DFT results

a dielectric-dependent hybrid + spin-orbit coupling predicts that Sr$_x$Ca$_{1-x}$HfO$_3$ (x = 0.5)/LaAl$_x$Sc$_{1-x}$O$_3$ (x = 0.25), (001) orientation, at the in-plane lattice constant of Sr$_{0.5}$Ca$_{0.5}$HfO$_3$ has a hole barrier from the first layer into the second of -0.470 eV, a calculated first layer's gap of 6.492 eV and a calculated second layer's gap of 6.241 eV.

r²SCAN predicts that Co in place of Ti at the interface of C54-TiSi2(311) on Si(111) (1.3×10¹⁴ per cm²) (remark: another sort of site lies lower; the contact is strongly strained; an idealized interface; this method failed its lab check) has an energy relative to the main interface site (as an interstitial, in the interior of Si) of 2.37 eV, an energy relative to the main interface site (in place of Si, in the first atomic layer of Si) of -0.37 eV, an energy relative to the main interface site (in place of Ti, in the first atomic layer of C54-TiSi2) of 0.00 eV, an energy relative to the main interface site (in place of Ti, in the interior of C54-TiSi2) of 1.66 eV and an energy relative to the main interface site (as an interstitial, in the interior of C54-TiSi2) of 0.77 eV.

r²SCAN+rVV10 predicts that Pd(001) on TiC(001) (rock salt structure) has a spacing of 2.09 Å.

r²SCAN+rVV10 predicts that a tetragonal CuAlTe$_2$(110)/cubic InP(110) junction has a valence offset (film less substrate) of 0.69 eV.